single O atom on suspended graphene containing a Stone–Wales defect
functional: rev-vdW-DF2 on r2SCAN+rVV10 geometries
remark: r2SCAN+rVV10 missed the one such barrier measured; bonds of the sheet break open; partly strain, at r2SCAN+rVV10's lattice constant
energy relative to the free atom (at the transition state for passing through): -1.47 eV
energy relative to ½ O2 (at the transition state for passing through): 1.60 eV
energy relative to an adatom on the pristine sheet (at the transition state for passing through): 0.71 eV

one P atom on a suspended h-BN monolayer with a V_B whose 3 rim atoms are O-substituted
functional: rev-vdW-DF2 on r2SCAN+rVV10 geometries
remark: r2SCAN+rVV10 missed the one such barrier measured; bonds of the sheet break open; partly strain, at r2SCAN+rVV10's lattice constant
energy relative to the free atom (at the transition state for passing through): 1.77 eV
energy relative to an adatom on the pristine sheet (at the transition state for passing through): 1.93 eV

one O atom on free-standing monolayer h-BN with a four-atom hole (one N and its three neighbours) whose 6 rim atoms are replaced by O
functional: rev-vdW-DF2 on r2SCAN+rVV10 geometries
remark: r2SCAN+rVV10 missed the one such barrier measured; the top is that of leaving the landing site, not of the opening itself; changing places with one of the sheet's atoms may be far easier; partly strain, at r2SCAN+rVV10's lattice constant
energy relative to the free atom (at the transition state for passing through): -0.14 eV
energy relative to ½ O2 (at the transition state for passing through): 2.92 eV
energy relative to an adatom on the pristine sheet (at the transition state for passing through): 1.79 eV

single Pt atom on suspended 1H-MoS2 monolayer with a nearest opposite-face pair of S vacancies at 2% biaxial tension
functional: HSE06+rVV10 on r2SCAN+rVV10 geometries
remark: the same calculation in r2SCAN+rVV10 missed its lab check; the top is a crossing of two electronic states
energy relative to the free atom (at the transition state for passing through): -4.43 eV
energy relative to an adatom on the pristine sheet (at the transition state for passing through): -1.41 eV

system of one Cl atom and an unsupported 1H-WSe2 monolayer with one vacant Se site in its upper face
functional: HSE06-D3(BJ) on r2SCAN+rVV10 geometries
remark: r2SCAN+rVV10 missed the one such barrier measured; bonds of the sheet break open; partly strain, at r2SCAN+rVV10's lattice constant
energy relative to the free atom (at the transition state for passing through): 3.97 eV
energy relative to ½ Cl2 (at the transition state for passing through): 5.29 eV
energy relative to an adatom on the pristine sheet (at the transition state for passing through): 4.91 eV

single Re atom on suspended h-BN monolayer containing one Stone-Wales (5-7-7-5) defect
functional: RPBE on r2SCAN+rVV10 geometries
remark: the same calculation in r2SCAN+rVV10 missed its lab check
energy relative to the free atom (at the transition state for passing through): 0.80 eV
energy relative to an adatom on the pristine sheet (at the transition state for passing through): 0.63 eV

lone zirconium adatom on suspended monolayer 1H-MoSe2 with one oxygen dopant replacing an Se atom of the upper face
functional: r2SCAN+rVV10
remark: this method missed its lab check; the top is a crossing of two electronic states; the highest hop lies on one face, not in the crossing
energy relative to the free atom (at the transition state for passing through): -2.24 eV
energy relative to bulk Zr (at the transition state for passing through): 3.71 eV
energy relative to an adatom on the pristine sheet (at the transition state for passing through): 0.14 eV

lone lead atom on a free-standing one-layer 1T-HfSe2 membrane with two Se vacancies, one in each face and as near each other as possible
functional: r2SCAN+rVV10
remark: this method missed its lab check; may not be converged; the empty opening is metastable
energy relative to the free atom (at the transition state for passing through): -2.44 eV
energy relative to bulk Pb (at the transition state for passing through): 0.67 eV
energy relative to an adatom on the pristine sheet (at the transition state for passing through): -0.58 eV